a single Ge adatom on monolayer 1T-PtSe2
functional: r2SCAN+rVV10
remark: the program warned about an electronic state
nearest-neighbour distance to Se at the saddle point for the most facile hop: 2.55 angstrom
perpendicular height at the transition state for the most favourable hop, referenced to the clean surface's highest atom: 1.81 angstrom
Bader charge at the transition state for the most favourable hop: 0.50 e
adatom spin moment magnitude (Hirshfeld) at the lowest-barrier hopping saddle point: 0.23 Bohr magnetons